Computed values

A surface Hf atom (bonded to 6 O, and to I of the adsorbate; 1.9 Å below the adsorbate-free surface's top heavy atom) beside intact adsorbed HI on hydroxylated m-HfO₂(1̄11) with terminal and bridging OH coverages of 2.3 and 2.3 nm⁻² (coverage = 0.76/nm2) was studied in r²SCAN ΔSCF on r²SCAN+rVV10 geometries (remark: its lab check passed, but had no case like this; its calibration, in a metal, may not carry over; at best metastable, as a reacted form is lower; less sure for a transition metal in a compound), where its BE(Hf 4f7/2) relative to E_vac of the surface prior to adsorption (single-line experimental calibration) equals 21.48 eV.
Within r²SCAN ΔSCF on r²SCAN+rVV10 geometries, a Hf atom (in C8H26HfN4; bonded to 4 N, and to 2 O of the surface) of reacted Hf(NMe2)4 (turned into C8H26HfN4 (with H2 from the slab, on O)) on hydroxylated β-Ga2O3(010), with 5.8 terminal OH and 5.8 bridging OH per nm² (coverage 0.73 per nm²) (remark: its lab check passed, but had no case like this; its calibration, in a metal, may not carry over; other products may be lower; less sure for a transition metal in a compound) is found to have a BE(Hf 4f7/2) relative to E_vac of the surface prior to adsorption (single-line experimental calibration) of 21.45 eV.